Task: estimate the PBEsol result for SrPd₄Pt (Cmmm).
Answer: ΔEf -0.38 eV/atom